Simulation summary

compound & symmetry & functional & remark & result \\
\hline
Li$_{2}$CaThTe$_{4}$ & P2/m & r2SCAN meta-GGA & - & lowest zone-centre optic mode frequency (negative when imaginary) 49.33 cm⁻¹; one-third of the trace of the high-frequency dielectric tensor 6.832; long-wavelength refractive index n$_{∞}$ averaged over polarisation directions 2.614 \\
Ba$_{3}$NbSn$_{2}$O$_{9}$ & P$\bar{3}$m1 & HISS & - & electronic density of states near the Fermi level (within about 0.4 eV) 0.176 states/eV per atom \\
BaIrCl6 & R-3m & r2SCAN meta-GGA & - & volume per atom 25.7 Å³/atom \\
Y2Rh2Cu & Immm & HSE06 hybrid DFT & - & Debye temperature (elastic) 265.6 K \\
Mn$_{5}$Ga & Cmmm & GGA-PBEsol & - & volumetric mass density 8.581 g/cc; average nearest-neighbor distance 2.384 Å; cell length a 3.818 Å; b-axis length 9.147 Å; lattice constant c 3.817 Å; average distance from the Mn site to its first coordination shell 2.583 Å \\
K$_{2}$PdH$_{6}$ & Fm$\bar{3}$m & GGA-PBEsol & - & calculated E$_{gap}$ 3.31 eV \\
Cd$_{3}$HgZn$_{2}$TeSe$_{5}$ & Cm & DFT-LDA & - & volume per atom 26.5 Å³/atom \\
Ca$_{4}$GeS$_{5}$ & I4 & MS1 & doubtful: the cell isn't fully relaxed & volume per atom 23.3 Å³/atom \\